Relaxed structures from a DFT study of interstitial H near the interface of amorphous Al2O3 on β-Ga2O3(-201)

They can include metastable forms and reference structures, such as a clean host or a free molecule. Learned potentials proposed many of the starting structures, and made any amorphous part.

A periodic cell (Al48Ga60HO162, charge +1), relaxed in r2SCAN:
271
Lattice="10.5862 0 0 0.3246 10.5813 0 0 0 25.3893" pbc="T T T"
Al 0.443 9.953 0.029
Ga 5.955 8.692 0.133
Ga 3.665 6.667 0.23
Ga 7.81 0.158 0.419
Ga 9.864 2.26 0.357
Ga 1.677 4.24 0.466
O 3.367 4.865 0.822
O 5.435 6.951 0.781
O 7.597 9.084 1.028
O 0.971 2.672 1.087
O 0.391 5.527 1.076
O 4.754 9.967 1.103
O 9.576 0.477 1.173
O 6.191 4.035 1.175
O 8.38 6.147 1.165
O 6.644 1.449 1.267
O 3.869 1.922 1.252
O 2.595 7.709 1.282
O 10.476 8.503 1.304
O 1.835 10.441 1.314
O 8.787 3.398 1.395
Ga 6.442 5.894 2.027
Ga 4.33 3.772 2.097
Ga 2.067 1.608 2.241
Ga 8.68 8.034 2.188
Ga 3.201 9.286 2.172
Ga 1.029 7.198 2.25
Ga 5.059 0.801 2.432
Ga 7.26 2.907 2.498
Ga 9.368 4.956 2.482
Ga 10.833 10.119 2.631
O 4.927 5.319 3.133
O 2.749 3.222 3.163
O 7.109 7.368 3.153
O 3.308 0.389 3.304
O 5.496 2.53 3.344
O 9.887 6.724 3.261
O 7.661 4.643 3.366
O 2.064 6.039 3.428
O 4.279 8.194 3.417
O 1.48 8.839 3.408
O 0.619 1.082 3.49
O 9.25 9.454 3.453
O 6.45 10.259 3.51
O 8.322 1.77 3.6
O 10.512 3.933 3.564
Ga 3.774 6.504 3.964
Ga 5.979 8.54 4.019
Ga 1.648 4.368 4.075
Ga 7.788 0.106 4.161
Ga 10.003 2.271 4.157
Ga 9.753 6.883 5.136
Ga 3.192 0.521 5.163
Ga 5.377 2.648 5.204
Ga 7.561 4.769 5.217
Ga 1.379 8.955 5.251
O 4.894 0.957 5.723
O 9.266 5.207 5.733
O 0.849 7.279 5.745
O 7.075 3.081 5.758
O 3.066 9.431 5.755
O 4.222 3.843 5.944
O 1.49 4.489 5.939
O 6.408 5.963 5.947
O 3.664 6.607 5.87
O 8.607 8.056 5.95
O 5.861 8.71 5.902
O 7.686 0.26 6.002
O 2.06 1.716 5.968
O 9.87 2.392 6.004
O 10.792 10.167 5.985
Ga 4.853 5.382 6.943
Ga 4.099 8.35 6.944
Ga 0.504 1.134 6.987
Ga 8.107 2.026 7.019
Ga 2.679 3.253 6.974
Ga 10.29 4.143 6.993
Ga 1.899 6.233 6.96
Ga 7.054 7.488 6.958
Ga 9.234 9.586 6.987
Ga 6.256 10.481 6.978
O 9.319 0.774 8.009
O 6.549 1.44 8.014
O 0.92 2.899 7.998
O 8.733 3.569 8.023
O 3.108 5.021 7.987
O 0.352 5.657 8.012
O 5.28 7.122 7.977
O 2.529 7.777 7.963
O 7.462 9.225 7.993
O 4.718 9.888 7.985
O 1.539 0.066 8.225
O 3.722 2.193 8.213
O 5.891 4.323 8.216
O 8.083 6.425 8.221
O 10.268 8.523 8.228
Ga 3.241 0.505 8.757
Ga 5.405 2.645 8.786
Ga 7.577 4.76 8.804
Ga 9.779 6.845 8.793
Ga 1.383 8.959 8.77
Ga 5.179 7.243 9.839
Ga 9.204 0.901 9.861
Ga 0.796 3.036 9.853
Ga 2.987 5.144 9.851
Ga 7.357 9.35 9.851
O 0.31 1.355 10.425
O 2.495 3.464 10.415
O 4.675 5.581 10.443
O 6.864 7.676 10.437
O 9.042 9.802 10.429
O 3.128 0.633 10.623
O 8.05 2.102 10.643
O 10.22 4.229 10.634
O 4.01 8.431 10.608
O 1.26 9.085 10.635
O 6.197 10.56 10.611
O 5.304 2.767 10.654
O 7.476 4.885 10.677
O 1.831 6.329 10.654
O 9.668 6.977 10.666
Ga 1.362 0.269 11.626
Ga 6.489 1.516 11.633
Ga 2.462 7.861 11.644
Ga 4.646 9.973 11.605
Ga 3.541 2.401 11.654
Ga 8.675 3.649 11.654
Ga 5.706 4.519 11.701
Ga 0.266 5.753 11.674
Ga 7.897 6.616 11.713
Ga 10.091 8.725 11.664
O 10.714 10.276 12.641
O 4.745 1.164 12.708
O 2.002 1.792 12.65
O 6.938 3.292 12.743
O 4.143 3.939 12.677
O 6.332 6.049 12.722
O 8.535 8.159 12.672
O 2.889 9.6 12.664
O 9.12 5.391 12.789
O 0.696 7.517 12.772
O 5.675 8.91 12.835
O 7.517 0.449 12.852
O 9.711 2.587 12.859
O 1.299 4.672 12.853
O 3.462 6.839 12.942
Ga 9.223 0.898 13.338
Ga 0.835 2.99 13.38
Ga 2.973 5.14 13.437
Ga 5.16 7.262 13.445
Ga 7.366 9.342 13.388
Al 2.816 9.712 14.428
Al 4.681 1.206 14.498
Al 6.886 3.37 14.526
Al 9.151 5.46 14.607
Al 0.587 7.612 14.576
O 6.305 1.754 15.016
O 4.469 10.156 14.961
O 1.311 0.217 15.147
O 8.534 3.839 15.147
O 0.201 5.951 15.121
O 2.189 8.213 15.15
O 9.091 0.988 15.191
O 0.758 2.886 15.217
O 2.884 5.031 15.249
O 7.264 9.484 15.24
O 5.672 4.508 15.252
O 8.028 6.655 15.316
O 5.336 7.367 15.299
O 3.547 2.295 15.362
O 10.013 8.729 15.362
Al 6.437 6.083 15.914
Al 1.884 1.689 15.994
Al 7.321 0.628 16.068
Al 4.064 3.887 16.087
Al 10.537 10.32 16.138
Al 9.691 2.688 16.207
Al 5.579 9.037 16.154
Al 1.383 5.153 16.435
Al 8.493 8.265 16.394
Al 2.366 8.288 16.95
O 5.704 0.119 17.118
O 0.114 1.342 17.122
O 7.942 2.121 17.197
O 10.515 4.146 17.188
O 8.783 10.123 17.17
O 1.532 6.766 17.349
O 6.762 8.053 17.319
O 3.973 9.04 17.252
O 2.719 4.181 17.422
O 6.934 5.256 17.395
O 1.058 9.426 17.449
O 2.62 1.019 17.543
O 9.331 7.185 17.69
O 5.148 3.427 17.755
Al 4.111 0.129 17.91
Al 6.994 3.473 18.031
Al 1.092 0.401 18.28
Al 8.219 5.967 18.367
Al 7.909 0.47 18.672
Al 3.841 4.126 18.741
Al 0.346 7.445 18.682
Al 10.229 4.121 18.915
O 8.462 4.247 18.963
Al 6.63 8.286 19.091
O 6.739 1.957 19.409
O 10.689 5.763 19.555
O 2.098 7.911 19.626
O 7.576 9.652 19.638
O 4.383 0.482 19.665
O 4.199 5.58 19.657
O 7.481 6.821 19.719
O 4.924 8.376 19.696
O 9.139 0.743 19.852
O 0.452 2.894 19.868
O 10.291 8.608 19.912
O 1.164 0.179 19.954
O 3.442 2.971 20.025
H 7.361 2.207 20.119
Al 3.615 7.196 20.105
Al 5.065 2.095 20.357
Al 4.41 9.733 20.801
Al 10.529 1.29 20.899
Al 1.897 3.11 20.854
Al 1.219 9.109 20.861
Al 9.04 9.629 20.867
O 5.783 3.716 20.991
Al 0.308 5.857 21.308
Al 5.02 5.321 21.357
Al 7.976 6.53 21.403
O 1.644 4.696 21.689
O 9.223 5.268 21.833
O 4.085 6.888 21.791
O 2.912 9.452 21.77
O 8.621 8.073 21.93
O 10.571 10.271 21.904
O 5.33 1.493 22.017
O 1.55 1.842 21.966
O 0.886 7.365 22
O 6.4 6.254 22.078
O 5.554 9.332 22.07
O 9.46 2.243 22.211
O 7.79 0.038 22.274
Al 6.142 0.088 22.761
Al 5.58 3.16 22.816
O 4.271 4.435 22.778
Al 5.474 7.665 22.834
Al 8.879 3.766 22.911
Al 9.232 0.678 23.213
Al 2.629 4.782 23.195
O 7.178 3.724 23.502
Al 3.092 9.432 23.568
Al 1.723 1.736 23.696
Al 0.968 7.395 23.74
Al 8.614 8.293 23.693
O 6.904 7.974 23.995
O 3.045 0.552 24.11
O 2.045 3.424 24.162
O 2.187 6.165 24.217
O 9.856 7.051 24.239
O 4.26 8.184 24.184
O 1.508 8.979 24.256
O 0.214 1.046 24.351
O 5.264 2.438 24.442
O 9.75 4.167 24.407
O 9.388 9.747 24.383
O 6.193 10.513 24.509
O 8.245 1.683 24.671
Al 4.479 0.982 25.166
Al 6.821 2.897 25.178
Al 9.578 5.67 25.306

A periodic cell (Al48Ga60HO162, charge +2, net moment 1 μB), relaxed in r2SCAN:
271
Lattice="10.5862 0 0 0.3246 10.5813 0 0 0 25.3893" pbc="T T T"
Al 0.46 9.947 0.054
Ga 3.653 6.667 0.243
Ga 5.942 8.682 0.16
Ga 7.798 0.166 0.426
Ga 9.854 2.268 0.383
Ga 1.676 4.239 0.471
O 3.366 4.864 0.808
O 5.423 6.949 0.783
O 7.611 9.072 0.998
O 9.576 0.471 1.148
O 0.971 2.661 1.063
O 0.393 5.526 1.068
O 4.75 9.975 1.101
O 6.64 1.46 1.248
O 6.18 4.04 1.17
O 8.377 6.151 1.161
O 3.865 1.93 1.255
O 2.581 7.724 1.269
O 10.474 8.513 1.28
O 1.835 10.446 1.308
O 8.771 3.417 1.377
Ga 6.434 5.895 2.037
Ga 4.323 3.78 2.103
Ga 8.674 8.035 2.194
Ga 3.194 9.288 2.187
Ga 2.061 1.615 2.251
Ga 1.026 7.204 2.254
Ga 5.046 0.81 2.454
Ga 7.25 2.917 2.501
Ga 9.357 4.97 2.494
Ga 10.827 10.125 2.642
O 2.735 3.234 3.146
O 4.918 5.324 3.129
O 7.1 7.377 3.141
O 3.299 0.393 3.306
O 5.491 2.534 3.342
O 9.885 6.737 3.255
O 7.651 4.651 3.363
O 2.065 6.042 3.415
O 4.279 8.193 3.405
O 1.474 8.845 3.403
O 9.24 9.464 3.435
O 0.606 1.094 3.475
O 10.511 3.933 3.544
O 6.455 10.256 3.489
O 8.324 1.768 3.574
Ga 3.77 6.508 3.974
Ga 5.974 8.543 4.027
Ga 1.641 4.377 4.078
Ga 7.783 0.113 4.164
Ga 9.995 2.279 4.163
Ga 9.754 6.887 5.143
Ga 3.193 0.522 5.176
Ga 5.378 2.651 5.213
Ga 7.559 4.772 5.224
Ga 1.381 8.956 5.257
O 4.903 0.953 5.708
O 7.083 3.077 5.742
O 9.272 5.204 5.715
O 0.856 7.276 5.731
O 3.072 9.426 5.743
O 4.219 3.849 5.935
O 1.488 4.492 5.935
O 6.404 5.97 5.939
O 3.664 6.61 5.869
O 8.604 8.063 5.939
O 5.862 8.714 5.9
O 7.687 0.264 5.997
O 2.057 1.722 5.958
O 9.869 2.395 6.001
O 10.79 10.173 5.971
Ga 4.853 5.385 6.945
Ga 0.504 1.137 6.987
Ga 8.107 2.03 7.023
Ga 2.679 3.256 6.974
Ga 10.29 4.147 6.995
Ga 1.899 6.236 6.964
Ga 7.054 7.491 6.959
Ga 4.099 8.353 6.95
Ga 9.235 9.59 6.986
Ga 6.258 10.484 6.981
O 9.322 0.775 8.004
O 6.548 1.445 8.006
O 0.922 2.9 7.994
O 8.732 3.575 8.015
O 3.11 5.022 7.984
O 0.351 5.662 8.004
O 5.283 7.124 7.975
O 2.529 7.781 7.956
O 7.465 9.227 7.989
O 4.717 9.893 7.978
O 1.544 0.065 8.213
O 3.726 2.192 8.2
O 5.896 4.322 8.205
O 8.088 6.425 8.211
O 10.273 8.524 8.217
Ga 3.241 0.509 8.757
Ga 5.406 2.649 8.785
Ga 7.578 4.764 8.804
Ga 9.78 6.849 8.792
Ga 1.385 8.961 8.771
Ga 5.189 7.24 9.841
Ga 9.213 0.898 9.86
Ga 0.804 3.034 9.852
Ga 2.996 5.14 9.852
Ga 7.366 9.347 9.851
O 0.32 1.35 10.419
O 2.504 3.459 10.409
O 4.686 5.576 10.439
O 6.875 7.673 10.434
O 9.053 9.798 10.425
O 3.135 0.632 10.62
O 8.058 2.099 10.636
O 10.229 4.227 10.629
O 4.019 8.429 10.605
O 1.27 9.084 10.633
O 6.206 10.556 10.607
O 5.31 2.764 10.651
O 7.483 4.884 10.674
O 1.841 6.327 10.651
O 9.676 6.976 10.662
Ga 1.372 0.267 11.623
Ga 6.497 1.515 11.627
Ga 8.683 3.647 11.649
Ga 2.474 7.858 11.641
Ga 4.656 9.969 11.602
Ga 3.548 2.398 11.652
Ga 5.715 4.516 11.702
Ga 0.276 5.751 11.669
Ga 7.907 6.613 11.712
Ga 10.102 8.721 11.659
O 10.728 10.269 12.64
O 4.754 1.159 12.702
O 2.01 1.789 12.652
O 6.947 3.285 12.737
O 4.152 3.935 12.675
O 6.344 6.045 12.722
O 8.549 8.154 12.673
O 2.903 9.601 12.66
O 7.525 0.446 12.848
O 9.131 5.39 12.784
O 0.706 7.515 12.767
O 5.681 8.907 12.839
O 9.721 2.584 12.852
O 1.309 4.672 12.852
O 3.474 6.837 12.942
Ga 9.234 0.894 13.321
Ga 0.842 2.99 13.375
Ga 2.984 5.138 13.432
Ga 7.376 9.338 13.378
Ga 5.173 7.256 13.45
Al 2.832 9.715 14.421
Al 4.697 1.203 14.489
Al 6.901 3.363 14.522
Al 9.163 5.457 14.601
Al 0.596 7.612 14.567
O 6.32 1.744 15.013
O 4.485 10.155 14.971
O 8.549 3.837 15.134
O 0.213 5.952 15.12
O 2.201 8.213 15.137
O 1.328 0.213 15.158
O 9.104 0.975 15.179
O 0.766 2.89 15.216
O 5.683 4.497 15.238
O 2.901 5.027 15.248
O 7.284 9.476 15.236
O 8.039 6.644 15.329
O 5.356 7.356 15.308
O 3.561 2.288 15.358
O 10.026 8.725 15.373
Al 6.447 6.052 15.915
Al 7.359 0.623 16.034
Al 1.9 1.698 15.98
Al 4.082 3.881 16.079
Al 5.601 9.027 16.149
Al 10.539 10.321 16.134
Al 9.688 2.695 16.208
Al 1.392 5.137 16.416
Al 8.501 8.258 16.389
Al 2.39 8.283 16.924
O 5.741 0.105 17.137
O 0.122 1.339 17.121
O 7.979 2.134 17.176
O 10.52 4.145 17.186
O 8.783 10.141 17.191
O 1.562 6.759 17.341
O 6.785 8.062 17.325
O 3.99 9.036 17.255
O 2.701 4.161 17.414
O 6.921 5.241 17.415
O 2.637 1.02 17.544
O 1.075 9.409 17.456
O 5.136 3.447 17.729
O 9.344 7.173 17.689
Al 4.135 0.13 17.898
Al 6.999 3.413 18.109
Al 1.116 0.397 18.238
Al 8.211 5.959 18.357
Al 7.755 0.564 18.629
Al 0.364 7.415 18.633
Al 3.831 4.12 18.724
Al 10.236 4.126 18.907
O 8.481 4.264 18.982
Al 6.646 8.301 19.081
O 6.661 1.912 19.28
O 10.731 5.762 19.549
O 4.197 5.574 19.647
O 2.114 7.922 19.636
O 4.349 0.464 19.661
O 7.516 6.855 19.719
O 4.947 8.367 19.7
O 7.597 9.671 19.662
O 9.124 0.792 19.814
O 1.03 0.183 19.935
O 0.454 2.905 19.891
O 10.304 8.576 19.891
O 3.462 2.969 20.021
Al 3.632 7.188 20.078
Al 5.149 2.101 20.291
Al 1.926 3.122 20.849
Al 9.073 9.522 20.788
Al 4.4 9.721 20.783
Al 10.54 1.348 20.932
Al 1.227 9.05 20.869
O 5.796 3.734 20.987
Al 5.022 5.327 21.34
Al 0.322 5.856 21.296
Al 7.968 6.564 21.402
H 7.692 1.09 21.616
O 1.65 4.7 21.695
O 9.224 5.314 21.838
O 4.077 6.9 21.776
O 2.882 9.481 21.755
O 10.469 10.289 21.878
O 5.295 1.519 21.99
O 1.534 1.841 21.96
O 0.86 7.389 21.995
O 8.56 8.155 21.957
O 6.395 6.274 22.068
O 5.533 9.344 22.079
O 7.689 0.305 22.193
O 9.43 2.25 22.197
Al 5.998 0.132 22.804
Al 5.568 3.18 22.799
O 4.274 4.456 22.776
Al 5.449 7.659 22.838
Al 8.861 3.806 22.901
Al 2.633 4.792 23.201
Al 9.291 0.708 23.273
O 7.171 3.728 23.496
Al 3.077 9.434 23.566
Al 1.745 1.74 23.7
Al 0.955 7.394 23.744
Al 8.586 8.253 23.75
O 6.872 7.965 24.003
O 3.061 0.551 24.101
O 2.055 3.425 24.156
O 2.174 6.174 24.207
O 9.843 7.044 24.241
O 4.239 8.189 24.176
O 1.481 8.991 24.235
O 0.232 1.031 24.334
O 9.313 9.773 24.318
O 5.271 2.417 24.42
O 9.752 4.173 24.385
O 6.197 10.509 24.526
O 8.265 1.692 24.66
Al 4.476 0.983 25.199
Al 6.815 2.906 25.18
Al 9.575 5.655 25.316

A periodic cell (Al48Ga60HO162, charge -1), relaxed in r2SCAN:
271
Lattice="10.5862 0 0 0.3246 10.5813 0 0 0 25.3893" pbc="T T T"
Al 0.458 9.912 0.011
Ga 5.966 8.67 0.12
Ga 3.682 6.646 0.19
Ga 9.876 2.26 0.328
Ga 7.833 0.121 0.412
Ga 1.697 4.215 0.434
O 3.38 4.845 0.83
O 5.449 6.926 0.792
O 0.985 2.658 1.095
O 0.405 5.5 1.076
O 7.594 9.069 1.056
O 4.763 9.932 1.11
O 9.595 0.447 1.173
O 3.879 1.893 1.24
O 6.208 3.997 1.164
O 8.392 6.108 1.163
O 6.648 1.412 1.271
O 2.619 7.668 1.286
O 10.486 8.469 1.311
O 1.851 10.406 1.312
O 8.826 3.352 1.455
Ga 6.458 5.865 2.017
Ga 4.342 3.745 2.084
Ga 2.078 1.583 2.225
Ga 1.043 7.161 2.232
Ga 8.693 8.006 2.179
Ga 3.215 9.255 2.161
Ga 5.073 0.771 2.411
Ga 7.271 2.876 2.485
Ga 9.383 4.924 2.483
Ga 10.844 10.094 2.616
O 4.943 5.29 3.136
O 2.77 3.19 3.172
O 7.126 7.34 3.161
O 3.318 0.369 3.298
O 5.504 2.508 3.337
O 9.895 6.697 3.26
O 7.663 4.624 3.365
O 2.073 6.015 3.433
O 4.289 8.173 3.423
O 1.49 8.814 3.405
O 0.631 1.056 3.489
O 9.265 9.425 3.46
O 6.454 10.24 3.52
O 8.323 1.744 3.615
O 10.526 3.916 3.586
Ga 3.786 6.48 3.953
Ga 5.991 8.516 4.014
Ga 10.011 2.246 4.144
Ga 1.667 4.34 4.072
Ga 7.798 0.077 4.158
Ga 9.753 6.879 5.128
Ga 3.192 0.518 5.151
Ga 5.377 2.643 5.192
Ga 7.558 4.765 5.209
Ga 1.38 8.951 5.242
O 4.893 0.955 5.72
O 9.264 5.205 5.731
O 0.848 7.275 5.741
O 7.072 3.078 5.755
O 3.066 9.429 5.75
O 4.225 3.838 5.942
O 1.497 4.483 5.938
O 6.409 5.96 5.947
O 3.667 6.6 5.864
O 8.608 8.052 5.95
O 5.864 8.702 5.899
O 7.688 0.25 5.999
O 2.063 1.714 5.965
O 9.873 2.384 5.996
O 10.793 10.163 5.983
Ga 4.854 5.38 6.947
Ga 4.101 8.347 6.937
Ga 0.505 1.132 6.989
Ga 8.109 2.023 7.01
Ga 2.681 3.25 6.979
Ga 10.292 4.14 6.983
Ga 1.902 6.23 6.953
Ga 7.054 7.486 6.964
Ga 9.234 9.585 6.992
Ga 6.257 10.478 6.972
O 9.318 0.776 8.005
O 6.549 1.441 8.005
O 0.92 2.9 7.995
O 8.734 3.569 8.012
O 3.109 5.023 7.987
O 0.353 5.657 8.004
O 5.279 7.123 7.976
O 2.53 7.777 7.954
O 7.46 9.227 7.992
O 4.718 9.887 7.977
O 1.547 0.06 8.213
O 3.729 2.187 8.205
O 5.898 4.317 8.207
O 8.09 6.419 8.212
O 10.276 8.519 8.217
Ga 3.244 0.502 8.763
Ga 5.409 2.644 8.791
Ga 7.581 4.758 8.806
Ga 9.782 6.845 8.796
Ga 1.387 8.958 8.774
Ga 5.17 7.263 9.846
Ga 9.191 0.924 9.864
Ga 0.784 3.057 9.856
Ga 2.977 5.165 9.858
Ga 7.346 9.374 9.857
O 0.307 1.365 10.397
O 2.491 3.478 10.393
O 4.672 5.593 10.425
O 6.864 7.691 10.412
O 9.04 9.816 10.406
O 5.856 0.005 10.599
O 3.122 0.645 10.618
O 8.03 2.131 10.621
O 5.293 2.784 10.65
O 10.209 4.256 10.622
O 3.999 8.454 10.602
O 1.254 9.1 10.629
O 7.47 4.903 10.668
O 1.821 6.357 10.651
O 9.665 7.002 10.657
Ga 1.352 0.291 11.623
Ga 6.478 1.542 11.648
Ga 4.641 9.992 11.626
Ga 3.532 2.424 11.656
Ga 8.661 3.673 11.663
Ga 5.697 4.542 11.709
Ga 0.254 5.782 11.689
Ga 7.887 6.646 11.712
Ga 2.454 7.885 11.663
Ga 10.082 8.748 11.665
O 1.983 1.825 12.621
O 10.703 10.3 12.62
O 4.731 1.186 12.702
O 6.925 3.315 12.737
O 4.125 3.97 12.66
O 6.32 6.08 12.692
O 8.522 8.193 12.658
O 2.874 9.623 12.659
O 7.521 0.457 12.817
O 9.715 2.587 12.813
O 1.303 4.69 12.834
O 9.114 5.434 12.769
O 0.681 7.55 12.782
O 5.683 8.912 12.817
O 3.467 6.855 12.934
Ga 9.214 0.914 13.35
Ga 0.82 3.015 13.382
Ga 7.36 9.368 13.421
Ga 2.965 5.165 13.459
Ga 5.163 7.275 13.479
Al 2.788 9.755 14.434
Al 4.665 1.237 14.512
Al 6.881 3.415 14.549
Al 9.129 5.521 14.606
Al 0.556 7.659 14.608
O 4.451 10.175 14.911
O 6.291 1.784 14.983
O 8.551 3.891 15.049
O 1.3 0.284 15.12
O 0.186 5.986 15.099
O 2.157 8.261 15.148
O 9.079 0.99 15.178
O 0.738 2.936 15.201
O 5.679 4.572 15.237
O 7.247 9.533 15.247
O 3.528 2.338 15.347
O 2.881 5.071 15.262
O 8.014 6.712 15.318
O 5.33 7.389 15.311
O 9.978 8.763 15.416
Al 1.854 1.744 16.003
Al 6.456 6.119 16.001
Al 7.295 0.7 16.115
Al 4.071 3.925 16.11
Al 5.546 9.087 16.142
Al 9.634 2.761 16.204
Al 10.488 10.375 16.181
Al 1.354 5.173 16.448
Al 8.462 8.284 16.472
O 7.962 2.29 17.03
Al 2.313 8.346 16.968
O 5.623 0.155 17.055
O 0.096 1.407 17.111
O 10.482 4.173 17.16
O 3.927 9.088 17.221
O 8.705 10.22 17.236
O 1.474 6.816 17.31
O 6.707 8.099 17.302
O 2.651 4.188 17.417
O 7.001 5.255 17.432
O 1.044 9.523 17.423
O 2.598 1.078 17.547
O 5.096 3.544 17.675
O 9.265 7.185 17.773
Al 4.076 0.164 17.922
Al 7.004 3.432 18.095
Al 1.067 0.472 18.287
Al 8.166 5.982 18.594
Al 3.797 4.133 18.73
Al 0.324 7.333 18.735
Al 7.77 0.514 18.831
Al 10.251 4.077 18.899
O 8.493 4.218 19.026
Al 6.49 8.297 19.079
O 6.628 1.912 19.156
O 0.435 5.593 19.507
O 2.083 7.902 19.606
O 4.355 0.479 19.672
O 4.15 5.573 19.665
O 6.995 6.756 19.714
O 4.797 8.437 19.664
O 7.51 9.598 19.683
O 0.463 2.803 19.839
O 1.168 0.158 19.949
O 9.126 0.654 19.895
O 10.306 8.583 19.902
O 3.481 2.95 20.003
H 9.134 6.395 20.048
Al 3.588 7.186 20.112
Al 5.216 2.082 20.27
Al 1.926 3.055 20.816
Al 1.218 9.089 20.827
Al 4.369 9.751 20.806
Al 10.52 1.248 20.897
Al 9.038 9.563 20.851
O 5.828 3.722 20.961
Al 5.094 5.332 21.316
Al 0.281 5.761 21.271
Al 8.023 6.469 21.255
O 1.645 4.608 21.707
O 4.155 6.89 21.775
O 2.885 9.415 21.778
O 8.6 8.032 21.902
O 10.595 10.21 21.917
O 5.393 1.482 21.975
O 1.582 1.794 21.951
O 9.277 5.16 21.953
O 0.888 7.272 21.974
O 6.481 6.201 22.134
O 5.524 9.323 22.079
O 9.505 2.17 22.254
O 8.133 10.543 22.312
Al 6.151 0.068 22.739
Al 5.609 3.147 22.757
O 4.31 4.432 22.756
Al 5.537 7.627 22.806
Al 8.905 3.694 22.928
Al 9.26 0.605 23.201
Al 2.657 4.72 23.163
O 7.198 3.663 23.514
Al 8.624 8.248 23.644
Al 3.1 9.371 23.558
Al 1.737 1.687 23.669
Al 0.971 7.326 23.701
O 6.921 7.972 24.009
O 3.048 0.494 24.107
O 2.089 3.365 24.164
O 2.196 6.099 24.212
O 9.863 7.003 24.238
O 4.276 8.128 24.191
O 1.521 8.905 24.261
O 0.24 0.993 24.361
O 5.247 2.415 24.409
O 9.406 9.69 24.397
O 9.761 4.059 24.481
O 6.191 10.495 24.503
O 8.252 1.643 24.691
Al 4.478 0.96 25.135
Al 6.804 2.847 25.143
Al 9.587 5.622 25.297
